DFT results

| crystal | symmetry | system | method | remark | result |
|---|---|---|---|---|---|
| MoTa$_{5}$(10$\bar{1}$0) surface | P$\bar{3}$m1 | 4.0 Å thick film | r2SCAN | - | D(E) averaged from about 0.2 eV below to about 0.2 eV above E$_{F}$ 1.387 states/eV per atom |
| Mn₃SnC (manganese tin carbide) | Pm3̄m | Cl_C, 1 in 7 | r2SCAN | doubtful | substitution energy E$_{sub}$ 1.38 eV |
| CaGa$_{2}$Pt$_{2}$(100) surface | I4/mmm | 8.2 Å thick film | MS-B86bl | - | vacuum work function 3.71 eV |
| PS$_{3}$Sn | P2$_{1}$/c | Si$_{\mathrm{P}}$, 1 of 8 replaced | HSE06 | - | theoretical max. energy gap near E$_{F}$ 2.356 eV; theoretical highest occupied to lowest unoccupied eigenvalue gap 0.000 eV |
| CdHgZn2Se4 | Pm | Ag substituting for Hg, 1 in 4 | r2SCAN | - | a-axis length 6.933 Å; length of lattice vector b 4.119 Å; unit cell dimension c 7.165 Å; mean dopant–neighbour distance over the 4 closest atoms 2.593 Å; volume change per atom -0.970 % |
| B$_{6}$Fe$_{2}$U | Immm | - | TM | - | D(E) averaged from about 0.4 eV below to about 0.4 eV above E$_{F}$ 0.668 states/eV per atom; spin polarization near the Fermi level 29.44 %; highest spin magnetic moment among all atomic sites 1.332 μB |
| beta-CN$_{2}$Sr(10$\bar{1}$0) surface | - | 3.4 Å thick film | HISS | - | theoretical band gap 2.63 eV |
| TiCoNi2Al4 | P4/mmm | Nb substituting for Ti, 1 in 4 | r2SCAN+SOC | - | D(E) averaged from about 0.4 eV below to about 0.4 eV above E$_{F}$ 0.527 states/eV per atom |
| BrIKRb | P4/mmm | - | HSE06 | - | theoretical max. energy gap near E$_{F}$ 5.207 eV; theoretical highest occupied to lowest unoccupied eigenvalue gap 5.207 eV |
| Mg$_{4}$Sr$_{5}$Zn(101) surface | P4/mmm | 11.9 Å thick film | HSE06 | doubtful: it includes the strain energy of another functional's geometry | surface energy σ 0.58 J m⁻² |
| P$_{3}$Rb$_{2}$ | Fmmm | F$_{\mathrm{i}}^{0}$, 30-site supercell | HSE06 | - | theoretical max. energy gap near E$_{F}$ 1.398 eV; theoretical highest occupied to lowest unoccupied eigenvalue gap 0.000 eV |
| Ga$_{2}$GeIn$_{2}$SnTe$_{6}$ | Amm2 | - | PBEsol | - | enthalpy of formation -0.20 eV atom⁻¹ |
| AsHf$_{4}$P$_{2}$Sb(11$\bar{2}$0) surface | P$\bar{6}$m2 | 5.6 Å thick film | HSE06 | doubtful: it includes the strain energy of another functional's geometry | surface energy σ 1.67 J m⁻² |
| HfN$_{5}$NbZr$_{3}$ | I4mm | - | PBEsol | - | arithmetic mean of the Voigt and Reuss shear moduli 160.1 GPa; Young's modulus (Voigt–Reuss–Hill average) 403.9 GPa; c$_{11}$ 494.3 GPa; c$_{12}$ 248.2 GPa; c$_{13}$ 116.7 GPa; c$_{33}$ 590.3 GPa |
| PSbSnZn | Cc | - | HSE06 | - | theoretical band gap 0.91 eV |
| Al$_{6}$Cu$_{2}$RuW(010) surface | Amm2 | 4.3 Å thick film | HSE06 | - | vacuum work function 4.23 eV |
| Cd4STe3 | Pmm2 | Br substituting for S, 1 in 4 | PBEsol | - | substitution energy E$_{sub}$ 0.50 eV |
| BeP$_{2}$Rb$_{4}$ | - | thin film exposing the (11$\bar{2}$0) face, roughly 9 angstroms thick, using the ordered phase's crystallographic axes, outermost beryllium atoms replaced by magnesium | HSE06 | - | theoretical direct gap E$_{g}$,dir 0.854 eV |
| Ag$_{2}$Au$_{9}$Sr$_{3}$ | C2/m | B$_{\mathrm{i}}^{0}$, 28-site supercell | r2SCAN | doubtful | D(E) averaged from about 0.4 eV below to about 0.4 eV above E$_{F}$ 0.308 states/eV per atom |
| LiNbO3-type MgTiO3 | R3c | Br substituting for O, 1 in 24 | PBEsol | - | M$_{tot}$ per cell 1 μB; highest spin magnetic moment among all atomic sites 0.248 μB |
| Ta$_{2}$Ti(110) surface | I4/mmm | 9.3 Å thick film | HSE06 | doubtful: it includes the strain energy of another functional's geometry | surface energy σ 2.28 J m⁻² |
| Zr4Zn2S | C2/m | (100) surface, 8.9 Å film | HSEsol | - | theoretical band gap 0.00 eV |
| CrHf$_{4}$N$_{3}$ | P6$_{3}$/mmc | Ti$_{\mathrm{Hf}}$ (3-fold site), 12.5% Ti doping | TASK | doubtful | D(E) averaged from about 0.4 eV below to about 0.4 eV above E$_{F}$ 0.344 states/eV per atom; spin polarization near the Fermi level 24.22 %; M$_{tot}$ per cell 6.126 μB; highest spin magnetic moment among all atomic sites 3.553 μB |
| CoSi$_{4}$ | I4/mmm | Zn$_{\mathrm{Co}}$, 1 of 5 replaced | PBEsol | - | substitution energy E$_{sub}$ 3.88 eV |
| F$_{4}$MgMn(001) surface | C2/c | 3.6 Å thick film | r2SCAN+rVV10 | - | ionization potential (IP) 6.46 eV |
| CCoLa | P2$_{1}$/c | - | PET-OMat-S (machine-learned potential) | - | bulk modulus K 111 GPa |
| Ti2AlO5 | Cmcm | (001) surface, 19.3 Å film | LDA | doubtful: it includes the strain energy of another functional's geometry | surface energy σ 1.83 J m⁻² |
| Li4Si2Se3S3 | P1 | - | TASK | - | harmonic average of the effective mass of holes over crystal directions 0.997 m₀ |
| O$_{2}$Ta | I4$_{1}$/a | vanadium dopant on a Ta site, 1 of 8 replaced | PBEsol+DMFT | - | largest long-lived d-shell local moment in the paramagnetic state 2.894 μB; largest unscreened (instantaneous) d-shell local moment 3.005 μB |
| Fe$_{2}$HfSi$_{2}$(010) surface | Pbcm | 13.9 Å thick film | SevenNet-l3i5 (machine-learned potential) | - | surface energy σ 2.28 J m⁻² |
| ZrPdAg | P63/mmc | (11-20) surface, 4.7 Å film | r2SCAN | - | mean NN distance 2.624 Å; film thickness measured between the outermost atomic centers 3.114 Å; shortest interatomic distance 2.547 Å |
| CaBiO3 | R-3 | - | PBEsol+D3 | - | c$_{44}$ 53.55 GPa; Poisson's ratio ν$_{H}$ in the Hill approximation 0.302; longitudinal sound velocity v$_{l}$ (polycrystalline) 5.322 km/s; transverse elastic wave velocity in the polycrystal 2.833 km/s; Θ$_{D}$ (elastic) 379.7 K |